Simulation summary

Interstitial Fe at the perfect 60° dislocation in Si (space group Fd-3m) (Burgers vector 1/2⟨110⟩, line along ⟨110⟩, glide plane (111), core structure: glide set, with a 5/7 ring and its core atoms paired along the line, one defect per 15.4 Å of line) was studied in r²SCAN (remark: this method missed its lab check; the clean dislocation would itself be charged; an electronic state is unsure), where its segregation energy to the dislocation for charge state +1, sign chosen so that positive means attraction equals 0.27 eV.